DFT results

cuprite (Cu2O) was studied in DFT-HSE06, where its magnetic moment equals 0.0 μB per atom. Within a learned potential, which relaxed it where DFT didn't, tetragonal Y2Mn2O5 (yttrium manganese oxide) [#115] is found to have a volume, as a learned potential alone relaxes it of 13.92 Å³ per atom, a formation energy, as a learned potential alone relaxes it of -2.925 eV per atom and an energy above rivals, as a learned potential alone relaxes it of 199 meV per atom.